First-principles data

compound; space group; theory; result
NbSi2Ti; #71; PW91; "density of electronic states g(E) within roughly 0.2 eV on either side of the Fermi level 0.482 states/eV per atom; ⟨vF⟩ 5.294 10⁵ m/s"
Al4P2S3; #187; PBE+D3; formation energy -0.54 eV atom⁻¹